First-principles data

Task: estimate the DFT (r2SCAN) result for Cu₁₁P₁₆S₈Ti₁₆ (space group P3̄m1).
Answer: crystallographic density Dx 4.69 g/cm3, decomposition energy ΔEd (compound minus competing phases) 64 meV per atom, cohesive energy (E_coh) 4.79 eV atom⁻¹ and DOS(EF) 0.38 per eV per atom

Task: estimate the r2SCAN+rVV10 result for CdGeIn₂N₄ (space group I4̄).
Answer: crystallographic density Dx 6.88 g/cm3, decomposition energy ΔEd (compound minus competing phases) 43 meV per atom and cohesive energy (E_coh) 3.85 eV atom⁻¹

Q: What does DFT (r2SCAN) give for Mg35Se (space group Pm)?
A: The E_f is -0.02 eV atom⁻¹.

Task: estimate the DFT (r2SCAN) result for the (103) surface of PdPt3Pb4 (space group P21/m).
Answer: workfunction 4.19 eV

Q: What does DFT (r2SCAN) give for LiGa2SbSe2 (space group P63mc) (temperature: 300, carriers: electrons, doping: 19)?
A: The ratio of the maximum n-type power factor along the best axis to the worst-axis power factor at the same carrier concentration (AMSET, 300 K) is 6.4, the peak n-type ZT at 300 K with an assumed lattice thermal conductivity is 0.26, the deformation potential Ξ of the conduction band is 5.5 eV and the ion-clamped dielectric constant passed to AMSET is 7.6.

Task: estimate the r2SCAN+rVV10 result for Hg2ZnMnTe4 (space group I-42m).
Answer: crystallographic density Dx 6.68 g/cm3, decomposition energy ΔEd (compound minus competing phases) 16 meV per atom and cohesive energy (E_coh) 2.40 eV atom⁻¹

Q: What does DFT (r2SCAN) give for KCuGeP2 (space group I-4m2)?
A: The volume is 20.9 Å³/atom.

Q: What does r2SCAN+rVV10 give for Ca2ThF6 (space group P63/mmc)?
A: The E_f is -3.99 eV atom⁻¹.

Q: What does r2SCAN+rVV10 give for Ag₂Br₄Sn (space group I4/mmm)?
A: The volume is 27.7 Å³/atom.

Q: What does r2SCAN+rVV10 give for La₃O₇Pa (space group Cmcm)?
A: The conduction-band effective mass is 14.75 m₀.

Q: What does DFT (r2SCAN) give for the (100) surface of Ti2Pd5 (space group C2/c)?
A: The specific surface energy is 1.74 J m⁻².

Q: What does HSEsol give for Al₂HfO₅ (space group Cmcm)?
A: The theoretical band-gap energy is 6.81 eV.

Task: estimate the DFT (r2SCAN) result for Hf4Co7Si4 (space group P-43m).
Answer: crystallographic density Dx 10.21 g/cm3, decomposition energy ΔEd (compound minus competing phases) 91 meV per atom, cohesive energy (E_coh) 5.73 eV atom⁻¹ and DOS(EF) 0.35 per eV per atom

Q: What does DFT (r2SCAN) give for Ta6Au5C4 (space group P3m1)?
A: The net magnetic moment μ is 0.00 μB per atom.

Task: estimate the DFT (r2SCAN) result for the Cuᵢ defect in HgMgS₂ (space group I4̄2d).
Answer: ΔV_rel(Cu_i) 22.9 Å^3 and change in total magnetic moment of the cell on adding one Cu atom 0.00 μB

Q: What does DFT (r2SCAN) give for KLi₅Nb₆O₁₂ (space group P31m)?
A: The shear modulus μ is 99 GPa and the Young's modulus (Y) is 243 GPa.